DFT results

MnRh5Al4 [P4/mmm] by r2SCAN + SOC -> μ₀M_spin 0.41 T